DFT results

Within PET-MAD-S 1.6+D3(BJ) (machine-learned potential), Cd4Se3S [P-43m] is found to have an energy of mixing from CdS and CdSe in the F-43m structure of 3.265 meV/atom.